r2SCAN-D4//ωB97X-D3(BJ) predicts that the gas-phase dissociative electron attachment e⁻ + TiF4(PMe3) → TiF3(PMe3)⁻ + F (remark: not checked against measurements) has a reaction threshold energy from thermochemistry at 0 K of 5.32 eV.

r2SCAN on r2SCAN+rVV10 geometries gives a vacuum-separated Hf0.5Zr0.5O2 (101) slab containing 16 cation planes and constructed from the non-centrosymmetric orthorhombic structure (space group Pca2_1) (P_s along c, interleaved Hf and Zr atomic layers, nothing adsorbed) (remark: not checked against measurements; unsure, as the film's gap is nearly or fully closed in r2SCAN+rVV10; it may have no barrier to the lower form; only metastable) an E_vac at the face with positive polarisation charge referenced to E_vac at the face with negative polarisation charge of -4.66 eV.

PBE0-D3(BJ)//ωB97X-D3(BJ) gives the gas-phase dissociative electron attachment e⁻ + GaH(OtBu) → GaH⁻ + OtBu (remark: not checked against measurements) a reaction threshold energy from thermochemistry at 0 K of 2.17 eV.

HSE06 gives a vacancy–oxygen defect pair (V(C)–O(C)) in cubic diamond (C) (charge 0, spin 1, about C3v symmetry, nucleus: C with 4 C at 1.53 to 1.55 Å, 2.44 Å from the atom with the most spin, mean of 3 alike) a ¹³C hyperfine A-tensor eigenvalue closest to zero of 11.5 MHz, a principal ¹³C hyperfine coupling constant of intermediate magnitude of 11.7 MHz, a ¹³C hyperfine principal value A_zz (largest in magnitude) of 17.0 MHz and a core-polarization correction to the ¹³C Fermi-contact hyperfine coupling of -1.63 MHz.

r²SCAN predicts that a hafnium–arsenic defect pair (Hf(Si)–As(Si)) in alpha-quartz SiO2 (charge +1, atom: O with 1 As at 1.67 Å and 1 Hf at 1.99 Å, 1.7 Å from the defect) has an O Bader charge q (ground state) of -1.18 e and a change in O Bader charge relative to the perfect crystal of 0.44 e.

r2SCAN+rVV10 predicts that the reaction Hf(NMe2)4 → C8H23HfN4* + H* (by C-H scission; Hf(NMe2)4 = tetrakis(dimethylamido)hafnium) at a full inhibitor layer of bis(dimethylamino)dimethylsilane (bound by SiMe2(NMe2)2 → SiC6H17N2* + ½ H2; 1.9 per nm²), less one molecule per cell, on clean (0001) facet of Ru (in-plane cell area 1.57 nm²) (remark: an unconfirmed saddle) has a reacting C-H distance at the transition state of 1.42 angstrom, a reacting H-Ru distance at the transition state of 1.69 angstrom and a reacting C-Ru distance at the transition state of 2.25 angstrom.

HSE06 predicts that a Si atom (bonded to 4 O at 1.61 to 1.63 Å; 4.7 Å into the amorphous SiO2 from the interface) in a stack of SiO2/Ge(001) interface (remark: one small model of the interface) has a ground-state Si partial charge from intrinsic atomic orbitals of 1.86 e.

r2SCAN+rVV10 predicts that rutile TiO2 with 2 Ti replaced by La and 1 oxygen vacancy in a supercell of 8 formula units ((001) epilayer, 0% biaxial strain, most stable atomic arrangement identified, sp. gr. P1) (remark: not checked against measurements; the rutile cell is partly reconstructed) has an ECoN(La) of 5.9, a largest deviation of La from its ideal lattice site of 0.79 angstrom and a largest deviation of O from its ideal lattice site of 0.77 angstrom.